{"compound": "GaNbO4", "space_group": "C2/m", "system": "+1.5% biaxial strain in the (010) plane", "method": "HSE06", "calculated smallest direct gap [eV]": 5.531, "energy relative to the unstrained cell [meV/atom]": 5.140, "mean in-plane stress, positive in tension [GPa]": 4.281}